First-principles data

Task: estimate the r²SCAN result for MgAu2 [No. 139].
Answer: magnetic moment per atom 0.00 Bohr magnetons per atom

Task: estimate the r²SCAN result for Na3TaO4 [Pmn21].
Answer: magnetic moment per atom 0.00 Bohr magnetons per atom

Q: What does r²SCAN give for Re4Tc [No. 166]?
A: The magnetic moment per atom is 0.00 Bohr magnetons per atom.

Task: estimate the r²SCAN result for LuRh2Sn [No. 139].
Answer: magnetic moment per atom 0.00 Bohr magnetons per atom

Q: What does r²SCAN+rVV10 give for NaGa5Ge [No. 129]?
A: The magnetic moment per atom is 0.00 Bohr magnetons per atom.

Task: estimate the r²SCAN+rVV10 result for AuSn4 [No. 124].
Answer: magnetic moment per atom 0.00 Bohr magnetons per atom

Task: estimate the r²SCAN result for W4Ir [No. 87].
Answer: magnetic moment per atom 0.00 Bohr magnetons per atom

Q: What does r²SCAN give for LaZr2Si2 [Cmmm]?
A: The magnetic moment per atom is 0.00 Bohr magnetons per atom.